Task: estimate the r2SCAN + defect scattering theory result for Al₈Mo₃ (C2/m) (beta = 101°) (remark: not checked against measurements; this defect holds the excess only below a site fraction of about 2e-11 at 400 °C; only the initial slope, as a whole at.% may add far less; may not be converged with the cell's size).
Answer: residual resistivity per at.% of excess Al (dilute limit, with Mo vacancy as the compensating defect, at the 2a Mo site) 267 μΩ cm

Q: What does RPBE + defect scattering theory give for Al₂La (Fd3̄m) (remark: not checked against measurements; this defect holds the excess only above a site fraction of about 3e-05 at 400 °C)?
A: The specific residual resistivity of excess Al present as off-center Al-on-La antisite defects, per at.% at low concentration is 38.1 μΩ-cm.

Task: estimate the r2SCAN + defect scattering theory result for Al₂Sc (Fd3̄m) (remark: not checked against measurements).
Answer: dilute-limit residual resistivity increase per at.% of excess Al, off-stoichiometry accommodated by Al antisites on the Sc sublattice 17.1 μΩ-cm and dilute-limit residual resistivity increase per at.% of excess Sc, off-stoichiometry accommodated by Sc antisites on the Al sublattice 34.4 μΩ-cm

Task: estimate the r2SCAN + defect scattering theory result for Al₃Sc (Pm3̄m) (remark: not checked against measurements).
Answer: dilute-limit residual resistivity increase per at.% of excess Al, off-stoichiometry accommodated by vacancies on the Sc sublattice 17.6 μΩ-cm

Q: What does RPBE + defect scattering theory give for Al₃Zr (Pm3̄m) (remark: not checked against measurements)?
A: The dilute-limit residual resistivity increase per at.% of excess Al, off-stoichiometry accommodated by vacancies on the Zr sublattice is 12.8 μΩ-cm.

Task: estimate the RPBE + defect scattering theory result for Al3V (I4/mmm) (D022 structure) (remark: not checked against measurements; only the initial slope, as a whole at.% may add far less).
Answer: dilute-limit residual resistivity increase per at.% of excess Al, off-stoichiometry accommodated by vacancies on the V sublattice 159 μΩ-cm

Q: What does r2SCAN + defect scattering theory give for Al3Nb (I4/mmm) (D022 structure) (remark: not checked against measurements; only the initial slope, as a whole at.% may add far less)?
A: The dilute-limit residual resistivity increase per at.% of excess Al, off-stoichiometry accommodated by vacancies on the Nb sublattice is 135 μΩ-cm.

Task: estimate the r2SCAN + defect scattering theory result for Al₃Ta (I4/mmm) (tetragonal D0_22-ordered, space group I4/mmm (No. 139)) (remark: not checked against measurements; only the initial slope, as a whole at.% may add far less; spin-orbit coupling would change it).
Answer: dilute-limit residual resistivity increase per at.% of excess Al, off-stoichiometry accommodated by vacancies on the Ta sublattice 111 μΩ-cm

Q: What does RPBE + defect scattering theory give for Al6Re (Cmcm) (remark: not checked against measurements; this defect holds the excess only above a site fraction of about 9e-05 at 400 °C; only the initial slope, as a whole at.% may add far less; may not be converged with the cell's size)?
A: The dilute-limit residual resistivity increase per at.% of excess Al, off-stoichiometry accommodated by Al antisites on the Re sublattice is 162 μΩ-cm.

Q: What does PBEsol + defect scattering theory give for Os₂Al₃ (I4/mmm) (remark: not checked against measurements; spin-orbit coupling would change it)?
A: The dilute-limit residual resistivity increase per at.% of excess Al, off-stoichiometry accommodated by Al antisites on the Os sublattice is 51.5 μΩ-cm.

Q: What does r2SCAN + defect scattering theory give for Al₂Lu (Fd3̄m) (remark: not checked against measurements)?
A: The dilute-limit residual resistivity increase per at.% of excess Al, off-stoichiometry accommodated by Al antisites on the Lu sublattice is 20.4 μΩ-cm.